ThCr2Si2-type LaCo2P2 | PBEsol | mean ρ0 × λ over crystal directions 12.70 10⁻¹⁶ Ω m² | resistivity–mean free path product in the basal plane 12.52 10⁻¹⁶ Ω m² | ρ0 × λ (∥ c) 13.07 10⁻¹⁶ Ω m²
IrCu (P4/mmm) | PBE | mean ρ0 × λ over crystal directions 4.520 10⁻¹⁶ Ω m² | resistivity–mean free path product in the basal plane 4.072 10⁻¹⁶ Ω m² | ρ0 × λ (∥ c) 5.796 10⁻¹⁶ Ω m² | polycrystalline Poisson's ratio ν (Hill average) 0.358 | speed of sound (longitudinal, polycrystalline) 4.522 km/s | S-wave velocity of the polycrystalline material 2.129 km/s
WAlN2 (No. 156) | PBE | mean ρ0 × λ over crystal directions 12.02 10⁻¹⁶ Ω m² | resistivity–mean free path product in the basal plane 16.27 10⁻¹⁶ Ω m² | ρ0 × λ (∥ c) 7.899 10⁻¹⁶ Ω m² | polycrystalline Poisson's ratio ν (Hill average) 0.312 | speed of sound (longitudinal, polycrystalline) 6.570 km/s | S-wave velocity of the polycrystalline material 3.434 km/s
CaCo2Ge2 (No. 139), on the lattice of CaPd2Ge2 | PBEsol | mean ρ0 × λ over crystal directions 13.37 10⁻¹⁶ Ω m² | resistivity–mean free path product in the basal plane 13.03 10⁻¹⁶ Ω m² | ρ0 × λ (∥ c) 14.12 10⁻¹⁶ Ω m²
VSe2 (No. 166) | PBE+D3(BJ) | mean ρ0 × λ over crystal directions 16.81 10⁻¹⁶ Ω m² | resistivity–mean free path product in the basal plane 11.95 10⁻¹⁶ Ω m² | ρ0 × λ (∥ c) 89.76 10⁻¹⁶ Ω m²
NbMo2 (No. 139) | PBE | mean ρ0 × λ over crystal directions 8.306 10⁻¹⁶ Ω m² | resistivity–mean free path product in the basal plane 7.902 10⁻¹⁶ Ω m² | ρ0 × λ (∥ c) 9.252 10⁻¹⁶ Ω m² | polycrystalline Poisson's ratio ν (Hill average) 0.314 | speed of sound (longitudinal, polycrystalline) 6.144 km/s | S-wave velocity of the polycrystalline material 3.200 km/s
Ru2CoNi (P-6m2), on the lattice of Ru2PtNi | PBEsol | mean ρ0 × λ over crystal directions 6.779 10⁻¹⁶ Ω m² | resistivity–mean free path product in the basal plane 5.604 10⁻¹⁶ Ω m² | ρ0 × λ (∥ c) 11.67 10⁻¹⁶ Ω m²
Hf2CN (No. 123) | PBE | mean ρ0 × λ over crystal directions 11.32 10⁻¹⁶ Ω m² | resistivity–mean free path product in the basal plane 11.62 10⁻¹⁶ Ω m² | ρ0 × λ (∥ c) 10.78 10⁻¹⁶ Ω m² | polycrystalline Poisson's ratio ν (Hill average) 0.196 | speed of sound (longitudinal, polycrystalline) 6.280 km/s | S-wave velocity of the polycrystalline material 3.862 km/s